B2GP-PLYP-D3(BJ)//ωB97X-D3(BJ) gives the gas-phase dissociative electron attachment e⁻ + ZnHCl → ZnH + Cl⁻ (remark: not checked against measurements) a 0 K thermochemical threshold energy of 1.06 eV.
RPBE//rev-vdW-DF2 predicts that the conversion of adsorbed Ir(CH₃)(CO)₃ and adsorbed hydrogen into adsorbed Ir(CO)₃ and adsorbed CH₄ on Al/Ir-terminated IrAl(110) has an energy barrier measured from the isolated adsorbed reactants of 1.03 eV.
ωB97M-V//ωB97X-D3(BJ) gives gaseous InH2(NEtMe) (name: (ethylmethylamido)dihydridoindium) a ΔE_relax (cation, neutral geometry → cation geometry) of -0.47 eV.
rev-vdW-DF2 gives the reaction HCN* → CN* + H* on Si-terminated hexagonal MoSi2(10-11) (remark: not checked against measurements; the surface itself rearranges) a surface reaction energy ΔE, each adsorbate in its own cell of 0.34 eV.
r²SCAN predicts that a Ga atom (bonded to 4 O; 2.73 Å from the defect) at an O vacancy (charge +2; the missing O was bonded to 1 In and 2 Ga; nearest metals Ga at 2.4 Å, Zn at 2.7 Å, Ga at 2.7 Å, In at 2.8 Å and Zn at 2.8 Å) in a-InGaZnO₄ (cooling rate 3 K/ps) (remark: such values missed their lab check; a learned potential made the glass) has a gallium-71 quadrupolar coupling C_Q of 18.9 MHz and an asymmetry ηQ of the quadrupole coupling tensor of 0.60.
ωB97M-V/SMD//B3LYP-D4 gives the aqueous cleavage of the Al-O bond of Al(OH)2(H2O)-OAl(OH)2(H2O) (a cluster model of Al2O3) by HO2⁻ (keeping its O-O bond) (3 further explicit waters, etchant at 1 mol/L, a path on which the metal first binds the new group) (remark: this method missed its lab check; includes the metal's uptake of water; the metal may hold too few waters; forms with a further bridge, which can be much lower, were left out) an electronic energy of the third intermediate relative to the separated reactants (with the bond whole and a new group other than water on the metal) of -132.9 kJ/mol, an electronic energy change from the isolated reactants to the fourth TS (cleavage of the aluminum–oxygen bond) of -98.6 kJ mol⁻¹ and a ΔE_elec of the product complex vs. separated reactants of -116.0 kJ mol⁻¹.
PBEsol gives Ir [Fm-3m] (in tension along [110], other stresses relaxed) (remark: past the first instability in r2SCAN) a true tensile stress at 8.8% strain of 30.9 GPa, a true tensile stress at 10% strain of 31.5 GPa, a true tensile stress at 11.2% strain of 31.2 GPa and a true tensile stress at 12.5% strain of 29.8 GPa.
PBE0-D3(BJ)//ωB97X-D3(BJ) predicts that the gas-phase dissociative electron attachment e⁻ + SiH3(OPh) → SiH3 + OPh⁻ (remark: not checked against measurements) has a 0 K thermochemical threshold energy of 1.55 eV.
PBEsol predicts that the band of the rock of CH3 bonded to Si (the highest in wavenumber of 3 such; 3 modes per cell) at the reacting site after the step O-H* + SiMe3Cl → O-SiMe3* + HCl on a-SiO₂ surface at a coverage of 4.1 OH/nm² (1.5 nm² cell) (remark: not checked against measurements; one small patch, and a learned potential made the glass; the product may have lower forms) has an IR intensity per cell with the field normal to the surface of 57 km/mol.
r²SCAN with semicore states gives an O atom (bonded to 1 Ga and 2 Zn at 1.83 to 1.97 Å) in amorphous 1:3:6 indium-gallium-zinc oxide (defect-free, quenched sample 1) (remark: such values missed their lab check; a learned potential made the glass) a ¹⁷O quadrupolar coupling constant C_Q of 5.14 MHz.
a collision-limit estimate on ωB97M-V//PBE0-D3(BJ) predicts that the gas-phase reaction Cr(vtms)(CO)5 → Cr(CO)5 + SiMe3(vinyl) (vtms: vinyltrimethylsilane) (remark: not checked against measurements) has an upper bound on log10(k∞/s⁻¹) at 200 °C of 7.6, an upper bound on log10(k∞/s⁻¹) at 300 °C of 9.7 and an upper bound on log10(k∞/s⁻¹) at 400 °C of 11.2.
PBEsol (partly with r²SCAN force constants) + T-matrix and Boltzmann transport predicts that an Y-on-Si substitution (Y_Si) in 3C-SiC (charge -1, no free-carrier scattering, 1e20 defects/cm³) (remark: the same calculation in r2SCAN missed its lab check on dopants that give free carriers; the defect's scattering is probably a little low; may not be converged in the phonon mesh; from a small supercell, whose images affect the defect strongly) has a phonon thermal conductivity degradation (T = 300 K) of 62 % and a 1/κ_defective − 1/κ_pristine at 300 K of 3.3 m K/kW.
ωB97M-V/C-PCM//B3LYP-D4 predicts that the aqueous cleavage of the Al-N bond of [Al(OH)3-NH2]⁻ (a cluster model of AlN in an alkali) by HCl (3 further explicit waters, etchant at 1 mol/L, its parts already together, a path on which the metal first binds the new group) (remark: this method missed its lab check; the change with temperature is unreliable; the metal has fewer neighbors than in many solids, so may react far more easily than its film; the metal may hold too few waters; ωB97M-V's barriers on metals are below measured ones) has a log10(k_Eyring/s⁻¹) per bond at 80 °C with 1 mol/L pre-associated etchant of 7.5.
r²SCAN+rVV10 on r²SCAN geometries gives an extra Co atom in amorphous Al2O3 (charge 0, mean over cells) (remark: not checked against measurements; a learned potential made the glass; charge or spin leaves the guest in some cells) a migration barrier over 10 Å from the lowest-energy site of 2.14 eV.
a mean-field microkinetic model on optB88-vdW//rev-vdW-DF2 (worse than guessing on published processes) gives thermal atomic layer deposition of molybdenum on Mo(110) from sequential pulses of bis(toluene)molybdenum and H₂ (doses: 10 Pa for 2 s then 100 Pa for 10 s, with 5 s purges) (remark: this model missed its lab check; the model has no sink for the precursor's carbon, so any that stays limits growth; no growth of Mo, with solid C favoured; that may be false, as this functional puts deposition too far uphill) a net growth per cycle (GPC) of Mo at 400 °C of 0.00 atoms/nm².
r²SCAN+rVV10//rev-vdW-DF2 predicts that C₂H₄* + O* → CH₂CH* + OH* on Rh(211) (remark: the same calculation in rev-vdW-DF2 missed its lab check; the slab's lower magnetic state isn't used) has an energy barrier measured from the isolated adsorbed reactants of 1.21 eV.
harmonic transition-state theory on RPBE//rev-vdW-DF2 predicts that TaF₄(ads) → TaF₃(ads) + F(ads) on ε-TaN(10-11) (N termination) has a log10(kf/s⁻¹) at 200 °C of 8.7, a log10(kf/s⁻¹) at 300 °C of 9.5, a log10(kf/s⁻¹) at 400 °C of 10.1 and a 300 °C reverse rate constant per site at unit coverages, log10(k/s⁻¹) of 3.4.
rev-vdW-DF2 gives CH3CH2CH3 adsorbed on Hf/N-terminated HfN(100) (remark: this method missed its lab check; the program warned about an electronic state) an adsorption energy, with more negative values meaning stronger binding of -0.40 eV and a formation energy with CH₄(g) and H₂(g) as reference states of 0.94 eV.
r²SCAN with half a core hole predicts that an O atom (neighbours In at 2.03 Å (which has 6 O), In at 2.06 Å (5 O), In at 2.16 Å (6 O)) in amorphous 2:1:1 indium-gallium-zinc oxide (defect-free, quenched sample 4, 1 eV broadening, energy scale calibrated to ZnO's measured peak) (remark: not checked against measurements; a learned potential made the glass) has an O K-edge XANES peak height (absolute cross section, peak 1 of 3) of 0.82 Mb, an O K-edge XAS peak cross-section (peak 2 of 3) of 0.79 Mb and a σ_peak (O K-edge XAS, peak 3 of 3) of 0.88 Mb.
r²SCAN+rVV10 predicts that the reaction Ru(dmbd)(CO)3 → Ru(dmbd)(CO)2* + CO* (dissociative adsorption; dmbd = 2,3-dimethylbutadiene) on Ru(0001) with an ordered (2×2) adlayer of hcp-site O at θ = 1/4 (1.01 nm² cell) has a Bader net atomic charge on the reacting C atom, transition state of 0.74 e.
r²SCAN + defect scattering theory gives O substituting for Al in an off-center position in RhAl [Pm-3m] (remark: not checked against measurements; may not be converged with the cell's size) a residual resistivity increase per at.% of defects, dilute limit of 37.7 μΩ cm per at.%.
HSE06 gives a Sb-on-Te substitution (Sb_Te) in alpha-As₂Te₃ [C2/m] (on the 4i site with 3 As neighbours at a mean 2.82 Å) (remark: a charge may not be stable; a further charge may be stable; this method missed its lab check) a most positive stable charge state of 1 e and a lowest stable charge state of -1 e.
HSE06 predicts that Si_BV_N centre in freestanding single-layer hexagonal BN (remark: such sites, shapes and spins missed their lab check) has a net spin magnetic moment (q = +2) of 0.0 Bohr magnetons, a Si–N bond length to the nearest neighbor (q = +2) of 1.65 Å, a Bader (QTAIM) charge of the Si atom, q = +2 of 1.94 e, a net spin magnetic moment (q = +1) of 1 Bohr magnetons, a Si–N bond length to the nearest neighbor (q = +1) of 1.70 Å and a Bader (QTAIM) charge of the Si atom, q = +1 of 1.98 e.
ωB97M-V//ωB97X-D3(BJ) gives gaseous PClBr2 (name: dibromochlorophosphine) a contribution of phosphorus 3p atomic orbitals to the molecular orbital holding the excess electron in the relaxed anion of 64 %, a contribution of bromine 4p atomic orbitals to the molecular orbital holding the excess electron in the relaxed anion of 24 %, a contribution of chlorine 3p atomic orbitals to the molecular orbital holding the excess electron in the relaxed anion of 9 % and an rms radius of the anion orbital holding the extra electron after geometry relaxation of 2.0 Å.